Computed values

1. Cd2PF (R-3m), at 2.5 GPa: DFT (LDA) (remark: doubtful) N(E) within ~0.2 eV of EF 0.048 states/eV per atom